formula	case	functional	remark	result
clean C54-TiSi₂(001)	surface Ti atom (bonded to 8 Si, and to S of the adsorbate; level with the adsorbate-free surface's top heavy atom) beside reacted SO2 (split into 2 × O (on Si and Ti) and S (on Si and Ti)), θ = 0.64 nm⁻²	PBEsol ΔSCF on r2SCAN+rVV10 geometries	its lab check passed, but had no case like this; the thin slab distorts; the surface is metastable, as it has a lower form; its calibration, in a metal, may not carry over; other products may be lower	Ti 2p3/2 core-level binding energy relative to EF (calibrated against one experimental peak) 453.92 eV
pristine (101) facet of anatase TiO₂	surface Ti atom (bonded to 5 O, and to O of the adsorbate; 0.8 Å below the adsorbate-free surface's top heavy atom) beside intact adsorbed O3, θ = 0.86 nm⁻²	HSE06 ΔSCF on r2SCAN+rVV10 geometries	its calibration, in a metal, may not carry over; less sure for a transition metal in a compound	BE(Ti 2p3/2) relative to E_vac of the surface prior to adsorption (single-line experimental calibration) 463.63 eV
bare TiN (100) substrate	surface Ti atom (bonded to H and 5 N; 0.1 Å above the adsorbate-free surface's top heavy atom) beside the adsorbed product of the step MeOH → OMe* + H* (MeOH dissociates at a bond to H), θ = 0.86 nm⁻²	PBEsol ΔSCF on r2SCAN+rVV10 geometries	its lab check passed, but had no case like this; the program warned about the relaxation's electronic state; its calibration, in a metal, may not carry over; the product may have lower forms	Ti 2p3/2 core-level binding energy relative to EF (calibrated against one experimental peak) 454.91 eV